InGaZnO4 (amorphous, quench rate = 3 K/ps), O atom (bonded to 4 In; 3.32 Å from the defect) at interstitial H (charge +1; as a hydroxyl; nearest metals Ga at 2.5 Å, Ga at 2.6 Å, In at 2.6 Å, In at 2.7 Å and In at 2.7 Å)
functional: r2SCAN meta-GGA
remark: such values missed their lab check; a learned potential made the glass
¹⁷O quadrupole coupling constant (C_Q): 1.92 MHz
ηQ: 0.27

amorphous In-Ga-Zn oxide (In:Ga:Zn = 2:1:1), O atom (bonded to 2 In and 1 Ga; 2.11 Å from the defect) at interstitial H (charge -1; as a hydroxyl; nearest metals Zn at 2.4 Å, Ga at 2.9 Å, In at 2.9 Å, In at 2.9 Å and In at 3.0 Å)
functional: r2SCAN meta-GGA
remark: such values missed their lab check; a learned potential made the glass; it may ionize in a larger cell; metals trap two of the electrons, and in HSE06 such forms are almost never as stable as charge +1
¹⁷O quadrupole coupling constant (C_Q): 4.38 MHz
ηQ: 0.30